DFT results

When the reaction Mo((CH3)3CN)2(N(CH3)2)2(g) + 6 (CH3)3CNH2(g) → Mo(s) + 12 CH3CH2CH3(g) + 5 N2(g) is calculated with ωB97M-V with measured sublimation enthalpies (remark: this method missed its lab check), the 298 K reaction enthalpy is -4.87 eV.
We ran CCSD(T) with measured sublimation enthalpies on the reaction Ru(acac)2(CO)2(g) + 6 (CH3)2NNH2(g) → Ru(s) + 6 CH3NCH2(g) + 6 HCN(g) + 6 CO(g) + 13 H2(g) (acac: acetylacetonate) and found that its 298 K reaction enthalpy is 12.31 eV.
We ran ωB97M(2) with measured sublimation enthalpies on the overall reaction Rh(CH2CHCH2)(CO)2(g) + (1/4) H2O(g) → Rh(s) + (11/12) CH3CHCH2(g) + (9/4) CO(g) (remark: the same calculation in ωB97M-V missed its lab check) and found that its 298 K reaction enthalpy is 0.50 eV.
We ran CCSD(T) with measured sublimation enthalpies on the reaction Ir(EtCp)(chd)(g) + 69/2 H2O2(g) → Ir(s) + 13 CO2(g) + 43 H2O(g) (chd: 1,3-cyclohexadiene) and found that its 298 K reaction enthalpy is -114.45 eV.